At the optB86b-vdW level, GeSb4Se4 (#164) shows a density of 5.98 g/cm³, an energy above competing phases of 10 meV/atom and a states at Fermi level of 0.02 per eV per atom.

At the r2SCAN meta-GGA level, GdThBi2 (R-3m) shows a formation energy of -0.93 eV per atom.

According to r2SCAN+U, lithium nickel oxide (LiNi2O4) (#74) has a density of 4.84 g/cm³ and an energy above competing phases of -8 meV/atom.

At the r2SCAN meta-GGA level, a (211)-oriented surface of Cr3Si-type Nb3Pt shows a surface energy of 2.54 J/m².

According to AFQMC on the volume (with the RPA's size correction), LiNbO3-type MgO3Sn has a volume by AFQMC of 11.07 Å³ per atom, a correction by AFQMC to the volume of -0.4 % and a bulk modulus by AFQMC of 179.3 GPa.

According to r2SCAN meta-GGA, C2KO6Y (#15) has a net magnetic moment of 0.00 μB per atom.

At the r2SCAN meta-GGA level, a (10-11)-oriented surface of sodium mercury antimonide (NaHgSb) (#186) shows a surface energy of 0.44 J/m².

According to r2SCAN meta-GGA, CSbTi3 (#74) has a net magnetic moment of 0.00 μB per atom.

At the r2SCAN meta-GGA level, the Mg-Cu-In compound MgCu4In (#216) shows a density of 7.66 g/cm³, an energy above competing phases of -22 meV/atom, a cohesive energy of 3.40 eV/atom and a states at Fermi level of 0.43 per eV per atom.

According to r2SCAN meta-GGA, a (10-12)-oriented surface of Cr-Ga compound Cr5Ga (#164) has a surface energy of 2.22 J/m².

At the r2SCAN meta-GGA level, LiMgNiIn (F-43m) shows a formation energy of -0.27 eV per atom.

At the GGA-PBEsol level, a (114)-oriented surface of hafnium vanadium germanide (HfVGe) (#139) shows a work function of 4.04 eV.

According to r2SCAN meta-GGA, AgCuIn2S8Sn2 (#44) has a density of 4.88 g/cm³, an energy above competing phases of 9 meV/atom and a cohesive energy of 3.55 eV/atom.

According to the RPA on a reaction (on r2SCAN's orbitals), barium aluminum hydride (Ba2AlH7) (#15) has an energy to give off H2 by the RPA of 0.89 eV per molecule.

According to r2SCAN+rVV10, Ag2GeMgS4 (#82) has a formation energy of -0.64 eV per atom.

According to derived from the RPA on the spins' coupling (on r2SCAN+U's orbitals), magnesium vanadium chloride (Mg2VCl6) (#12) (remark: too small to rank the orders) has a lead of the best antiparallel order over parallel spins by the RPA of 0.6 meV per magnetic atom.

At the a photovoltaic cell's simulation (drift-diffusion, with HSE06's gap and AMSET on r2SCAN's bands) level, AsMgNdO (#129) shows a cell efficiency under the laser at 450 nm of 28.13 %, a fill factor under the laser at 450 nm of 73 %, a short-circuit current per watt under the laser at 450 nm of 288 mA/W and an open-circuit voltage under the laser at 450 nm of 1.34 V.

According to r2SCAN meta-GGA, chalcopyrite BeP2Si has a shear modulus of 76 GPa and a Young's modulus of 183 GPa.

At the r2SCAN meta-GGA level, the Nd-Th compound NdTh (#166) shows a bulk modulus of 44 GPa.

According to a learned potential, harmonic, on a structure that the potential relaxed and DFT didn't, HgZnO2 (R-3m) has a lowest optical phonon at Γ (negative if imaginary) by a learned potential of 97 cm⁻¹, a highest phonon at Γ without the LO shift by a learned potential of 693 cm⁻¹, a lowest phonon among the waves that double the cell (negative if imaginary) by a learned potential of -17 cm⁻¹, a most imaginary phonon (negative, or 0 if there is none) by a learned potential of -17 cm⁻¹ and a top of the phonon spectrum by a learned potential of 766 cm⁻¹.

According to r2SCAN meta-GGA, Ca3ScAl8 (R3m) has a shear modulus of 51 GPa and a Young's modulus of 123 GPa.

At the r2SCAN+rVV10 level, Ba2Ca2OSb2 (#139) shows a density of 4.86 g/cm³, an energy above competing phases of -50 meV/atom and a cohesive energy of 4.39 eV/atom.

At the r2SCAN+U level, nickel scandium iridium oxide (NiSc2IrO6) (#14) shows a formation energy of -2.43 eV per atom.

According to r2SCAN meta-GGA, SrLaTe2 (P-3m1) has a formation energy of -1.93 eV per atom.